| crystal | symmetry | system | experiment | theory | remark | calculated E_gap [eV] |
|---|---|---|---|---|---|---|
| As2Se3 (arsenic(III) selenide) | No. 12 | +2% uniaxial strain along [010], other dimensions held | unstrained As2Se3 (amorphous): optical gap 1.76 eV (298 K, Tauc gap) | HSE06+D3 | - | 0.96 |
| TiPtS2Se2 | No. 6 | - | - | HSE12s | - | 0.90 |
| C17H22B10 | No. 2 | - | - | DD-RSH-CAM | - | 3.76 |
| Ba2ZrO4 (barium zirconium oxide) | No. 139 | on the lattice of Ba2AlO4 | - | HSE06 | - | 4.72 |
| K2Cd2STeSe | No. 8 | -1.5% biaxial strain in the (001) plane | - | HSE06 | - | 2.17 |
| Ir-In-Sn compound Ir4In3Sn3 | No. 10 | - | - | PBEsol | - | 0.00 |
| Bi3InS6 | R3m | - | - | HSE06+D3 | - | 1.60 |
| Au-Co compound Au7Co | No. 225 | - | - | PBEsol | not the ground state | 0.00 |